Simulation summary

| Crystal | Symmetry | System | measured | Method | Remark | Result |
|---|---|---|---|---|---|---|
| NaBe4AlP4 | I-4m2, tetragonal | - | - | r2SCAN, of the electrons alone, at long wavelengths | - | birefringence δ 0.212; refr. index 2.809 |
| BiPO4 | I41/amd | - | BiPO4 (P21/m): density = 6.323 g/cm³ | r2SCAN meta-GGA | - | density 6.43 g/cc; decomposition energy ΔEd (compound minus competing phases) 31 meV/atom; cohesive energy 4.90 eV atom⁻¹ |
| LaTh2 | I4/mmm, tetragonal | - | - | isotropic Eliashberg theory in PBEsol | - | superconducting critical temperature Tc from the isotropic Eliashberg equations 7.2 K |
| NaLaS2 | R-3m, rhombohedral | - | - | r2SCAN, quasi-harmonic to first order | - | average linear CTE at 300 K (r2SCAN) 19.3 ppm/K; r2SCAN Grüneisen parameter γ at 300 K 1.46; constant-volume thermal pressure coefficient at 300 K from the r2SCAN functional 2.22 MPa/K |
| CsTaB2O6 | Pmn21 | start: r²SCAN | - | GW (G0W0 from r2SCAN) | - | computed electronic band gap 5.87 eV |
| Li6Al2Sn | P-3m1, trigonal | - | - | r2SCAN meta-GGA | - | solar absorptance αs (flat surface) 48 %; plasmonic FOM (−Re ε/Im ε) at 800 nm 0.07; reflectance at 800 nm 48 %; light transmittance τv of a layer of thickness 10 nm under daylight illumination 29 %; polarization contrast in reflectance at 800 nm 26 points; ratio of the second-largest to the largest principal plasma energy 1 |
| Sr2CaMgSn2 | P-4m2, tetragonal | start: r²SCAN | - | G0W0 from r2SCAN | - | lowest direct r2SCAN+G0W0 bandgap 0.93 eV; difference between the direct and fundamental band gaps (G0W0 from r2SCAN) 0.20 eV |
| ZnIn2Se4 | I-4 | - | density = 5.36 g/cm³ (defect chalcopyrite, 298 K) | r2SCAN+rVV10 | - | density 5.41 g/cc; decomposition energy ΔEd (compound minus competing phases) -19 meV/atom; cohesive energy 3.28 eV atom⁻¹ |
| GeBr2 | P-3, trigonal | - | - | r2SCAN+rVV10 | without LO-TO splitting | highest Γ-point phonon frequency 213 cm-1 |
| Bi2O2Te | I4/mmm, tetragonal | - | - | r2SCAN+rVV10 | - | mean atomic volume 20.0 Å³/atom |
| TlSCN | R3m, rhombohedral | - | TlSCN (orthorhombic, Pbcm): density = 4.9 g/cm³ (293 K) | r2SCAN meta-GGA | - | density 3.96 g/cc; cohesive energy 4.31 eV atom⁻¹ |
| KOH·H2O | Cm, monoclinic | - | - | r2SCAN+rVV10 | - | mean atomic volume 10.2 Å³/atom |
| Zr2PtN | Cmcm, orthorhombic | - | - | r2SCAN meta-GGA | - | mean atomic volume 15.4 Å³/atom |
| La2RuCuH2 | R3m, rhombohedral | - | - | r2SCAN meta-GGA | - | magnetic moment 0.00 μB per atom |
| V4HO3 | Pm-3m, cubic | - | - | r2SCAN meta-GGA | - | magnetic moment 0.00 μB per atom |
| Pt2HgPb3 | P-6m2, hexagonal | - | - | DFT (PBE) | - | magnetic moment 0.00 μB per atom |
| AlTiTaO6 | P312, trigonal | - | - | r2SCAN, of the electrons alone, at long wavelengths | - | refr. index 2.346; birefringence δ 0.055 |
| Na2HgSn | Cmcm, orthorhombic | - | - | r2SCAN+rVV10 | - | magnetic moment 0.00 μB per atom |
| ZnInGaO4 | P2/m, monoclinic | - | - | HSE06 hybrid DFT | - | magnetic moment 0.00 μB per atom |
| KY2CuS4 | Cmcm, orthorhombic | - | - | HSE06 hybrid DFT | - | computed direct band gap 2.14 eV; density 3.71 g/cc; decomposition energy ΔEd (compound minus competing phases) -15 meV/atom |
| Rb3SnSbH2 | R3m | - | - | HSE06 hybrid DFT | - | computed electronic band gap 1.69 eV |
| emplectite BiCuS2 | - | - | - | r2SCAN+D4 | - | average electron effective mass 0.59 m_0 |
| Y3Ir | Pnma | - | - | a learned potential, harmonic, on a structure that the potential relaxed and DFT didn't | - | frequency of the softest zone-centre optic mode with a machine-learning interatomic potential (negative when imaginary) 15 cm-1; highest Γ-point phonon frequency without LO-TO splitting (machine-learning potential) 197 cm-1; minimum phonon frequency over cell-doubling q-points with a machine-learned interatomic potential (negative values denote imaginary frequencies) 24 cm-1; most negative phonon frequency (MLIP, 0 if no imaginary modes) 0 cm-1; highest phonon frequency from a machine-learned interatomic potential 198 cm-1; ⟨ωph⟩ (ML potential) 117 cm-1 |
| Li5Ca9(BO3)7F2 | P1, triclinic | - | - | HSE06 hybrid DFT | - | computed electronic band gap 6.02 eV |